Simulation summary

According to r2SCAN+rVV10, CdSe (P42/mnm) has a D$_{calc}$ of 5.33 g/cm3 and a cohesive energy of 2.69 eV atom⁻¹. In experiments on CdSe (P63mc), the density is 5.74 g/cm³ (300 K) and the cohesive energy is 108.8 kcal/mol (atomization energy per formula unit).
At the r²SCAN level, trigonal NbV$_{6}$W$_{2}$ (#164) shows a D$_{calc}$ of 9.74 g/cm3, a formation energy with respect to competing phases of 61 meV per atom, a cohesive energy of 5.61 eV atom⁻¹ and a total density of states (TDOS) at E$_{F}$ of 0.89 per eV per atom.
At the r2SCAN+rVV10 level, theta-aluminum(III) oxide shows a D$_{calc}$ of 3.64 g/cm3 and a cohesive energy of 6.54 eV atom⁻¹. Experimentally, it has a density of 3.56 g/cm³ (θ, monoclinic). Experimentally, Al2O3 (phase not stated) has a cohesive energy of 6.386 eV per atom (heats of formation).
According to r2SCAN+U, tetragonal SrCuF$_{4}$ (#140) has a D$_{calc}$ of 4.45 g/cm3 and a formation energy with respect to competing phases of -9 meV per atom.